## the gas-phase dissociative electron attachment e⁻ + Co(tmeda) → Co⁻ + tmeda, tmeda: tetramethylethylenediamine
PBE0-D3(BJ)//ωB97X-D3(BJ) results
remark: not checked against measurements; a ground state's spin is unsure
thermochemical reaction threshold ΔE(0 K): 0.11 eV

## the gas-phase ion-pair formation e⁻ + GeF2(OH) → GeF(OH)⁺ + F⁻ + e⁻
B2GP-PLYP-D3(BJ)//ωB97X-D3(BJ) results
remark: not checked against measurements
thermochemical reaction threshold ΔE(0 K): 10.15 eV

## gas-phase dissociative ionization e⁻ + Zr(NEt2) → Zr + NEt2⁺ (rearranged) + 2 e⁻
CCSD(T)//ωB97X-D3(BJ) results
remark: not checked against measurements; a ground state's spin is unsure; an atom's spin-orbit lowering may be too small
thermochemical reaction threshold ΔE(0 K): 8.72 eV

## gas-phase dissociative electron attachment e⁻ + GeH3Me → GeH3 + CH3⁻
PBE0-D3(BJ)//ωB97X-D3(BJ) results
remark: not checked against measurements
thermochemical reaction threshold ΔE(0 K): 3.32 eV

## gas-phase dissociative ionization e⁻ + ZnMe(Me-amd) → ZnMe⁺ + Me-amd + 2 e⁻, Me-amd: N,N'-dimethylacetamidinato
ωB97M-V//ωB97X-D3(BJ) results
remark: not checked against measurements
thermochemical reaction threshold ΔE(0 K): 10.91 eV

## dissociative ionization of gas-phase CuHCl by electron impact to give CuCl⁺ + H + 2e⁻
PBE0-D3(BJ)//ωB97X-D3(BJ) results
remark: not checked against measurements
thermochemical reaction threshold ΔE(0 K): 11.42 eV

## gas-phase dissociative electron attachment e⁻ + RuCpH → RuH⁻ + Cp
ωB97M-V//ωB97X-D3(BJ) results
remark: not checked against measurements; spin-contaminated
thermochemical reaction threshold ΔE(0 K): 3.09 eV

## gas-phase dissociative electron attachment e⁻ + TiMeF3 → TiMeF2 + F⁻
ωB97M-V//ωB97X-D3(BJ) results
remark: not checked against measurements
thermochemical reaction threshold ΔE(0 K): 2.56 eV

## gas-phase DEA reaction RuH(CO) + e⁻ → Ru(CO) + H⁻
B2GP-PLYP-D3(BJ)//ωB97X-D3(BJ) results
remark: not checked against measurements
thermochemical reaction threshold ΔE(0 K): 2.22 eV

## gas-phase DEA reaction TiOF + e⁻ → TiO⁻ + F
PBE0-D3(BJ)//ωB97X-D3(BJ) results
remark: not checked against measurements
thermochemical reaction threshold ΔE(0 K): 4.64 eV

## gas-phase DEA reaction LaFCl₂ + e⁻ → LaFCl⁻ + Cl
ωB97M-V//ωB97X-D3(BJ) results
remark: not checked against measurements
thermochemical reaction threshold ΔE(0 K): 4.30 eV

## dissociative ionization of gas-phase OsOF₃ by electron impact to give OsOF₂⁺ + F + 2e⁻
r2SCAN-D4//ωB97X-D3(BJ) results
remark: not checked against measurements
thermochemical reaction threshold ΔE(0 K): 13.58 eV

## the gas-phase dissociative ionization e⁻ + GaH2(NMe2) → GaH(NMe2)⁺ + H + 2 e⁻
PBE0-D3(BJ)//ωB97X-D3(BJ) results
remark: not checked against measurements
thermochemical reaction threshold ΔE(0 K): 9.92 eV

## gas-phase dissociative electron attachment e⁻ + SiMe2(NMe2) → SiMe2 + NMe2⁻
ωB97M-V//ωB97X-D3(BJ) results
remark: not checked against measurements
thermochemical reaction threshold ΔE(0 K): 2.30 eV

## gas-phase dissociative electron attachment e⁻ + Mo(NtBu)Cl2 → Mo(NtBu)Cl + Cl⁻
ωB97M-V//ωB97X-D3(BJ) results
remark: not checked against measurements
thermochemical reaction threshold ΔE(0 K): 0.65 eV

## gas-phase dissociative electron attachment e⁻ + TaMeCl3 → TaCl3 + CH3⁻
r2SCAN-D4//ωB97X-D3(BJ) results
remark: not checked against measurements; a ground state's spin is unsure
thermochemical reaction threshold ΔE(0 K): 2.85 eV